Computed values

crystal	symmetry	functional	mean distance from the W site to its 12 nearest neighbours [Å]
Ti3WNi2Al6	P2/m	PBEsol	2.760